First-principles data

Formula  Space group  Case  Theory  Remark  Result
ordered AlAs0.25Sb0.75  I-42m  neutral vacancy on the Sb sublattice (V_Sb) (site 3 of 3), 32-atom supercell  optB86b-vdW  -  computed occupied-unoccupied gap 0.000 eV
Bi2Sb2SeTe5  C2/m  neutral vacancy on the Bi sublattice (V_Bi), 30-atom supercell  rVV10  -  computed occupied-unoccupied gap 0.000 eV
Ga5InSb6  P1  substitutional Cd impurity at the In site (Cd_In), substitution level 1/4  DFT-LDA  -  computed occupied-unoccupied gap 0.000 eV
SrNi2F6  P-31m  Fe substituting for Ni, 1 in 6  HSE06 hybrid DFT  -  computed occupied-unoccupied gap 3.598 eV; total spin magnetic moment of the cell 14 μ_B; largest on-site spin moment 3.632 μ_B
TaFeNi2O6  R3  substitutional N impurity at the O site (N_O) (site 1 of 2), substitution level 1/24  DFT (PBEsol)  -  computed occupied-unoccupied gap 0.168 eV
Al2NaKSi2  P4mm  substitutional Ge impurity at the Al site (Ge_Al), substitution level 1/16  DFT-LDA  -  computed occupied-unoccupied gap 0.000 eV
Cs2Sb  Pnma  -  DFT-LDA  -  computed occupied-unoccupied gap 0.155 eV
In4CuAg3Te8  P-4  substitutional Bi impurity at the Te site (Bi_Te) (next to 1 Ag, 1 Cu and 2 In), substitution level 1/16  DFT (PBEsol)  -  computed occupied-unoccupied gap 0.000 eV
2H-WTe2  P6_3/mmc  substitutional Ge impurity at the W site (Ge_W), substitution level 1/8  HSE12s  -  computed occupied-unoccupied gap 0.000 eV
GaBAs2  P3m1  substitutional N impurity at the As site (N_As) (site 3 of 6), substitution level 1/24  HISS  -  computed occupied-unoccupied gap 0.767 eV
Ge7S2Se4Te  Cm  neutral Se vacancy (site 2 of 4), 42-atom cell  HSE06 hybrid DFT  -  computed occupied-unoccupied gap 0.000 eV
Pb2Sn4Se5Te  P3m1  Sb substituting for Sn (site 2 of 4), 1 in 12  DFT (PBEsol)  -  computed occupied-unoccupied gap 0.000 eV
HfTi2VO8  Cm  -  HSE06 hybrid DFT  -  computed occupied-unoccupied gap 2.704 eV; largest on-site spin moment 0.996 μ_B
Zn7CdS6Te2  P3m1  substitutional I impurity at the Te site (I_Te) (site 1 of 2), 16.7% I-doped  HSE06 hybrid DFT  -  computed occupied-unoccupied gap 0.000 eV
ordered ZrBr0.5Cl2.5  Amm2  substitutional Te impurity at the Br site (Te_Br), substitution level 1/4  HSE06+D3(BJ)  doubtful: a missing or small moment may come from starting with too little spin, or none  computed occupied-unoccupied gap 0.000 eV
Ga3In3As4Sb2  Pm  neutral vacancy on the In sublattice (V_In) (site 3 of 3), 24-atom supercell  optB88-vdW  -  computed occupied-unoccupied gap 0.000 eV